At the DD-r2SCAN level, a Pb atom occupying a Hf lattice site in monoclinic hafnium oxide [P21/c, no. 14] (total magnetic moment 1 μB for q = +1 and 0 μB for q = 0) (remark: the host also self-traps holes; such values missed their lab check) shows a vertical photoionization energy (hole release from charge +1) of 1.99 eV.
According to HISS, an Os atom occupying a Si lattice site in β-silicon nitride [P63/m, no. 176] (net spin moment: 2 μB for charge -4, 1 μB for charge -5, metastable defect configuration for charge -5) (remark: one charge is never the lowest (negative U); the spin is unsure; an unsure charge correction; such values missed their lab check) has a vertical photoionization energy (electron release from charge -5) of 1.59 eV and a vertical emission energy if radiative (hole capture at charge -5) of 5.04 eV.
According to r2SCAN meta-GGA, a vacancy of N in wurtzite GaN [P63mc] (net spin 0 μB at charge +1 and 1 μB at charge 0) (remark: one charge would lose its carrier to a band; such energies were too low in their lab check) has a vertical photoionization energy (electron release from charge 0) of 0.67 eV and a vertical emission energy if radiative (hole capture at charge 0) of 1.70 eV.
According to r2SCAN meta-GGA, a Se atom occupying a C lattice site in 4H-silicon carbide (hexagonal C site, spin moment 1 μB in charge state +1 and 0 μB in charge state 0) (remark: such energies were too low in their lab check) has a vertical photoionization energy (electron release from charge 0) of 0.76 eV and a vertical emission energy if radiative (hole capture at charge 0) of 1.85 eV.
According to r2SCAN meta-GGA, interstitial F in monoclinic ZrO2 [P21/c] (net spin 1 μB at charge 0 and 0 μB at charge -1, in a metastable form at charge 0) (remark: the host also self-traps holes; such energies were too low in their lab check) has a vertical photoionization energy (hole release from charge 0) of 2.05 eV.
According to r2SCAN meta-GGA, a Hf atom occupying an In lattice site complexed with an O-site vacancy in IGZO [P2/m, no. 10] (ordered cation arrangement, In site coordinated by 6 O (mean bond 2.19 Å), O site coordinated by 1 Ga + 3 In (mean bond 2.15 Å), magnetization 1 μB in the +2 charge state and 0 μB in the +1 charge state, metastable geometry in the +1 charge state) (remark: one charge is never the lowest (negative U); the pair isn't bound at some charges; such energies were too low in their lab check) has a vertical photoionization energy (electron release from charge +1) of 1.13 eV and a vertical emission energy if radiative (hole capture at charge +1) of 0.66 eV.
At the DD-r2SCAN level, interstitial Fe in low quartz (silica) (net spin moment: 3 μB for charge +1, 4 μB for charge 0, metastable defect configuration for charge +1) (remark: such values missed their lab check) shows a vertical photoionization energy (electron release from charge 0) of 6.57 eV and a vertical emission energy if radiative (hole capture at charge 0) of 4.01 eV.
According to r2SCAN meta-GGA, Ru on Al's site in alpha-Al2O3 [R-3c] (net spin 0 μB at charge -1 and 1 μB at charge -2) (remark: one charge is never the lowest (negative U); such energies were too low in their lab check) has a vertical photoionization energy (electron release from charge -2) of 1.80 eV and a vertical emission energy if radiative (hole capture at charge -2) of 5.35 eV.